DFT results

amorphous In-Zn-O with In:Zn = 1:1, O atom (bonded to 2 In and 1 Zn; to 3 In and 1 Zn without the defect; 3.34 Å from the defect) at interstitial H (charge -1; as a hydroxyl; nearest metals Zn at 2.3 Å, Zn at 2.5 Å, In at 2.8 Å, Zn at 3.3 Å and In at 3.3 Å); HSE06 on r²SCAN geometries (remark: such values missed their lab check; a learned potential made the glass; it may ionize in a larger cell; metals trap two of the electrons, and in HSE06 such forms are almost never as stable as charge +1); ¹⁷O C_Q 4.22 MHz
amorphous In-Ga-O with In:Ga = 2:1, O atom (bonded to 3 In; 3.72 Å from the defect) at interstitial H (charge -1; as H on metal; nearest metals Ga at 1.5 Å, In at 2.5 Å, Ga at 2.6 Å, Ga at 3.1 Å and In at 3.4 Å); DFT (r2SCAN) (remark: such values missed their lab check; a learned potential made the glass; usually not the lowest form at this charge; includes a lasting rearrangement of the glass); ¹⁷O C_Q 5.13 MHz; quadrupole asymmetry parameter η 0.32
amorphous In-Ga-O with In:Ga = 1:2, O atom (bonded to 1 In and 2 Ga; 3.32 Å from the defect) at an O vacancy with one H 2.3 Å away (charge -1; as H on metal; the missing O was bonded to 1 In and 3 Ga; the metals nearest to the vacant site are Ga at 1.6 Å, Ga at 1.7 Å, Ga at 2.3 Å, In at 2.7 Å and Ga at 3.3 Å); LAK on r²SCAN geometries (remark: such values missed their lab check; a learned potential made the glass; metals trap two of the electrons, and in HSE06 such forms are almost never as stable as charge +1); ¹⁷O C_Q 5.42 MHz
amorphous Ga-Zn-O with Ga:Zn = 5:1, O atom (bonded to 2 Ga and 1 Zn; 3.99 Å from the defect) at interstitial H (charge +1; as a hydroxyl; nearest metals Ga at 2.3 Å, Ga at 2.4 Å, Ga at 2.6 Å, Zn at 2.6 Å and Ga at 3.1 Å); DFT (r2SCAN) (remark: such values missed their lab check; a learned potential made the glass); ¹⁷O C_Q 5.67 MHz; quadrupole asymmetry parameter η 0.50